DFT results

InGaZnO4 (R3m) with Te on 11.1% of the In sites (1.4×10²¹ cm⁻³), crystal with Ga and Zn in separate layers, periodic array of neutral dopants, at the undoped r2SCAN lattice, site symmetry m by r2SCAN (remark: not checked against measurements; the cell's shape limits the site symmetry; another form is close in energy, and other methods may prefer it) → interatomic distance from Te averaged over its first nearest neighbors (1NN) 2.192 Å, smallest interatomic separation between Te and its nearest neighbors (NN) 2.068 Å, longest bond length around Te 2.317 Å, displacement of the Te atom from its ideal lattice site 0.03 Å, average bond length of the replaced host atom before doping 2.188 Å